Calculated properties

WNi7 [Fm-3m, #225], +1.6% strain applied along the [111] axis by LDA (VWN) (remark: doubtful) → largest atomic spin magnetic moment 0.000 μ_B
HfPt2S6 [C2/m, #12] by r2SCAN+rVV10 → CBM effective mass 0.88 m_0
B6As5Sb [Cm, #8], +2% (001) biaxial strain, out-of-plane dimension fixed by GFN1-xTB (tight binding) → CBM effective mass 0.36 m_0
Au3Cu [Pm-3m, #221], under biaxial strain of -1% in the (110) plane by LDA (remark: doubtful) → density of states within about 0.2 eV of the Fermi energy 0.313 states/eV per atom, mean carrier speed at the Fermi energy 8.368 10⁵ m/s